First-principles data

Calculations on the intermediate in the aqueous cleavage of the Si-Si bond of Si(OH)3-SiH3 (a cluster model of silicon) by water (helped by H3PO4) (3 further explicit waters, etchant at 1 mol/L, associative path; at this point: adduct) with ωB97M-V/SMD//B3LYP-D4 yield a Si-Si Wiberg bond order (bond to the leaving group) of 0.81, an intrinsic atomic orbital charge on the central Si of 1.56 e and an intrinsic atomic orbital charge on the leaving Si of 0.18 e.
Calculations on Al cluster with 3 atoms on W(110) (most stable flat-lying geometry) with r2SCAN+rVV10 yield a shortest Al-Al distance within the cluster of 2.65 Å, a shortest distance to a surface W atom of 2.60 Å, a net Bader charge on the cluster of 2.06 e, a net Hirshfeld spin moment on the cluster of 0.0 μB and an adhesion energy against the free cluster frozen in this shape (positive if bound) of 9.66 eV.
Calculations on the reaction H* + H* → H2(g) (recombinative desorption; both atoms leave one Ge atom) with both atoms from the first of two neighbouring top atoms that aren't dimerised (GeH-H and GeH-H) on H-covered Si(001)-2×1, with its top two layers of Ge (2.36 nm² cell) with ωB97M-V//r2SCAN+rVV10 (remark: not checked against measurements; includes a rearrangement after desorption) yield a desorption energy of the gaseous product of -0.17 eV.
With CCSD(T)//ωB97X-D3(BJ), we obtain for the gas-phase ligand exchange SiCl(CH3)3 + Al(CH3)3 → Si(CH3)4 + Al(CH3)2Cl (remark: not checked against measurements) a reaction enthalpy at 298 K of -62.6 kJ/mol.